Computed values

1. GaTe0.364Se0.636 (P63/mmc), random alloy: HSE Ec(K) − E_VBM 1.93 eV
2. ZnGe0.25Si0.75As2 (I-42d), random alloy: HSE Eg to the CB edge at the BZ-boundary k-point (0.5, 0.5, 0) 1.78 eV, conduction band edge near k = (0.07, 0, 1) relative to the VBM 1.79 eV
3. LaxY1−xVO4 (x = 0.75) (No. 141), random solid solution: HSE conduction band edge near k = (0, 0, 0.19) relative to the VBM 4.68 eV
4. InxGa1−xSe (x = 0.5) (No. 160), random solid solution: HSE Eg to the CB edge at the BZ-boundary k-point (0.5, 0, 0.5) 1.86 eV
5. InxSc1−xTaO4 (x = 0.1) (No. 13), random solid solution: HSE conduction band edge near k = (0.13, 0, 0.45) relative to the VBM 5.86 eV, conduction band edge near k = (0.12, 0, −0.36) relative to the VBM 5.87 eV, conduction band edge near k = (0.36, 0, 0.39) relative to the VBM 5.89 eV, conduction band edge near k = (0.05, 0.5, −0.34) relative to the VBM 5.93 eV, conduction band edge near k = (0.33, 0, −0.26) relative to the VBM 6.13 eV, Eg to the CB edge at the BZ-boundary k-point (0, 0.5, 0) 6.14 eV
6. Cu2Cd0.125Zn0.875GeS4 (Pmn21), random alloy: HSE conduction band edge near k = (0, 0, 0.34) relative to the VBM 2.06 eV
7. InxGa1−xSe (x = 0.25) (No. 187), random solid solution: HSE band gap from the valence band maximum to the conduction band edge at L 1.96 eV
8. (SbxBi1−x)2Se3 (x = 0.875) (No. 62), random solid solution: HSE conduction band edge near k = (0.27, 0.29, 0) relative to the VBM 1.60 eV, conduction band edge near k = (0, 0.14, 0) relative to the VBM 1.63 eV, Eg to the CB edge at the BZ-boundary k-point (0.5, 0, 0) 1.65 eV
9. As2S1.125Se1.875 (P21/c), random alloy: HSE energy gap to the conduction band edge at the Γ point 2.24 eV, conduction band edge near k = (0.23, 0.31, −0.28) relative to the VBM 2.26 eV
10. Sr2Mg0.75Ca0.25WO6 (I4/m), random alloy: HSE (remark: The cell didn't keep the structure that is given, since the atoms of one kind of site moved 0.30 Å together, so its values are those of a distorted form) conduction band edge near k = (0.32, 0.34, 0) relative to the VBM 4.61 eV, conduction band edge near k = (0.17, 0.17, 0) relative to the VBM 4.71 eV, energy gap to the conduction band edge at the Γ point 4.75 eV